Calculated properties

Q: What does DFT (r2SCAN) give for Cu(Ru) Σ11 (113)/[1-10] symmetric tilt grain boundary, fcc Cu host with Ru at the boundary (solute coverage of one atom per 0.85 nm²) (remark: not checked against measurements)?
A: The ΔE_seg,FS from substitutional bulk Cu, minimum-energy site on either fracture surface, negative if bound is 0.02 eV.